Formula, System, Method, Remark, Bader charge of the reacting Hf atom at the transition state [e], Bader charge of the reacting S atom at the transition state [e], Bader charge of the reacting Mo atom at the transition state [e], Bader charge of the reacting Cl atom at the transition state [e]
non-crystalline HfO₂ with 6.7 surface OH groups per square nanometer, "reaction [C4H9S]* + MoCl5 → Cl* + [C4H9S]MoCl4 at a full inhibitor layer of butanethiol (bound by BuSH + OH* → C4H9S* + H2O; 3.3 per nm²), 1.19 nm² periodic slab model", r2SCAN+rVV10, an unconfirmed saddle; one patch of a glass that a learned potential made, 2.66, -0.44, 2.05, -0.60